Simulation summary

Compound  System  Method  Remark  Result
Ru(chd)(CO)3 adsorbed on Al-terminated RuAl(100) precovered with 6.2 CH3 per nm²  1.61 nm² cell, chd: 1,3-cyclohexadiene  rev-vdW-DF2  -  net Bader charge of the adsorbate -0.08 e; work-function difference between the surface with and without the adsorbate -0.91 eV; highest harmonic vibrational frequency of the adsorbate 3096 1/cm
SiHCl3 adsorbed on bare Ta(110)  coverage 0.81 per nm², intact  r2SCAN+rVV10  at best metastable, as a reacted form is lower in r2SCAN+rVV10  net Bader charge of the adsorbate -0.15 e; ΔΦ_ads -1.10 eV
W(110) with adsorbed W(C2H4)Cl5  -  rev-vdW-DF2  some starts fell apart, so it may be short-lived  net Bader charge of the adsorbate -1.24 e; adsorption-induced work function change at a coverage of one adsorbate per 1.14 nm² 0.02 eV; highest harmonic vibrational frequency of the adsorbate 3080 1/cm
H2 on Al/Ir-terminated IrAl(110) in the presence of preadsorbed CH3 (8.8 × 10¹⁴ cm⁻²)  supercell area of 1.02 nm²  rev-vdW-DF2  -  net Bader charge of the adsorbate 0.00 e; work-function difference between the surface with and without the adsorbate -0.01 eV; highest harmonic vibrational frequency of the adsorbate 4280 1/cm
CO on Al/Co-terminated CoAl(110) with 11.0 preadsorbed O atoms/nm²  supercell area of 0.91 nm²  rev-vdW-DF2  the surface itself rearranges; the layer rearranges into a higher form than its reference, and a lower one may exist  net Bader charge of the adsorbate -0.33 e; work-function difference between the surface with and without the adsorbate -0.33 eV; highest harmonic vibrational frequency of the adsorbate 1958 1/cm
Ru(EtCp)2 adsorbed on Ru(10-15) precovered with 5.9 O per nm²  1.69 nm² cell  rev-vdW-DF2  the layer rearranges into a higher form than its reference, and a lower one may exist; an adsorbate's ring lies on the surface, and has nearly left its metal; an adsorbed state may be short-lived; the search may have missed a lower arrangement of the layer  net Bader charge of the adsorbate 0.22 e; work-function difference between the surface with and without the adsorbate -1.41 eV; highest harmonic vibrational frequency of the adsorbate 3156 1/cm
MoOCl4 adsorbed on Mo(321) precovered with 7.2 CH3 per nm²  1.11 nm² cell  rev-vdW-DF2  the layer rearranges into a higher form than its reference, and a lower one may exist; the search may have missed a lower arrangement of the layer  net Bader charge of the adsorbate -2.20 e; work-function difference between the surface with and without the adsorbate 0.86 eV; highest harmonic vibrational frequency of the adsorbate 583 1/cm
W(CO)6 on the fully Si–CH3 terminated Si(111) surface  coverage 0.87 × 10¹⁴ cm⁻², molecular state  r2SCAN+rVV10  -  net Bader charge of the adsorbate -0.02 e; vacuum energy level shift on adsorption -0.02 eV
Ni(CH2CHCH2)Cp adsorbed on Al/Ni-terminated NiAl(110) precovered with 22.4 Ni per nm²  0.94 nm² cell  rev-vdW-DF2  -  net Bader charge of the adsorbate -0.29 e; work-function difference between the surface with and without the adsorbate -1.13 eV; highest harmonic vibrational frequency of the adsorbate 3111 1/cm
adsorbed NH on Si-terminated CoSi2(111) carrying 9.9 pre-adsorbed N per nm²  supercell area of 1.12 nm²  rev-vdW-DF2  the surface itself rearranges; the layer rearranges into a higher form than its reference, and a lower one may exist; may include a further rebuilding of the surface  net Bader charge of the adsorbate -1.41 e; work-function difference between the surface with and without the adsorbate -0.45 eV; highest harmonic vibrational frequency of the adsorbate 3391 1/cm
adsorbed C2H6 on rutile SnO2(110) after fluorination to 4.7 terminal plus 4.7 bridging F per nm²  coverage 0.78 × 10¹⁴ cm⁻², molecular state  r2SCAN+rVV10  -  net Bader charge of the adsorbate 0.02 e; vacuum energy level shift on adsorption -0.12 eV
SiH3(ads) on Si-terminated t-WSi2(112) (O precoverage = 12.9 nm⁻²)  supercell area of 1.24 nm²  rev-vdW-DF2  the surface itself rearranges; may include a further rebuilding of the surface  net Bader charge of the adsorbate -0.03 e; work-function difference between the surface with and without the adsorbate -0.21 eV; highest harmonic vibrational frequency of the adsorbate 2183 1/cm